PBEsol+D3 run on BSiPN4 (R3), +4.5% biaxial strain in the (10-10) plane finished: atomic volume = 12.8 Å3/atom